Simulation summary

ordered Mg0.5Zn0.5Se (space group I-42d, no. 122) by HSE06 hybrid DFT -> smallest HSE06 direct gap between the first and second conduction bands near the band edge (up to 5 eV) 0.93 eV
film of LaOBr(001) on ZnCr2O4(100) by r2SCAN+rVV10 with HSE06 band edges -> Ev(LaOBr) - Ev(ZnCr2O4) -0.140 eV, Ec(LaOBr) - Ec(ZnCr2O4) 0.629 eV